r2SCAN+rVV10 run on Cs2MgSiSe4 (I-42m) finished: volume = 30.9 Å³/atom
r2SCAN meta-GGA run on TlMn3O6 (Cmcm) finished: volume = 14.4 Å³/atom
r2SCAN+rVV10 run on Th2Se3S (P21/m) finished: volume = 24.5 Å³/atom
r2SCAN+U+rVV10 run on Tl3MoCl5 (Aem2) finished: volume = 29.0 Å³/atom